Q: What does derived from HSE06 under pressure (with r2SCAN's cells and pressures) give for CaTi(BO3)2 (R-3, No. 148)?
A: The decrease in the HSE06 gap difference (minimum direct minus fundamental) at 1% larger cell volume is 0.000 meV.